Computed values

the aqueous cleavage of the Si-O bond of Si(OH)3-OSi(OH)3 (a cluster model of SiO2) by water (no further explicit waters, etchant at 1 mol/L, associative path) was studied in ωB97M-V/C-PCM//B3LYP-D4 (remark: this method missed its lab check), where its maximum Gibbs energy rise from the reactants or any minimum to a later transition state at 25 °C equals 138.5 kJ/mol and its log10 of the Eyring rate constant per bond (s⁻¹) in pure water at 25 °C equals -11.5. the NH3-promoted aqueous-phase hydrolysis of the Al-N linkage in the Al(OH)2(H2O)-NHAl(OH)2(H2O) cluster representing AlN (3 additional explicit water molecules, 1 M etchant, hydrolysis) was studied in LC-ωPBE-D3(BJ)/SMD//B3LYP-D4 (remark: this method missed its lab check; the metal has fewer neighbors than in many solids, so may react far more easily than its film; the metal may hold too few waters; ωB97M-V's barriers on metals are below measured ones; forms with a further bridge, which can be much lower, were left out), where its maximum Gibbs energy rise from the reactants or any minimum to a later transition state at 25 °C equals 56.6 kJ/mol and its log10 of the pseudo-first-order Eyring rate constant per bond in s⁻¹ at 25 °C and 1 mol/L etchant equals 2.9.